crystal	functional	remark	enthalpy change for the reaction at 298 K [kJ mol⁻¹]
gas-phase reaction Ir(CH2CHCHCH2)Cp → Ir(CH2CHCHCH)Cp + H	optB88-vdW//PBE0-D3(BJ)	not checked against measurements	398.6